Simulation summary

According to r²SCAN+rVV10, In24RuAs7Te24 (Cm, #8) has a volume per atom of 33.5 Å³/atom. According to r²SCAN, LuNbC2 (R-3m, #166) has a G-modulus of 171 GPa and an elastic modulus (E) of 408 GPa.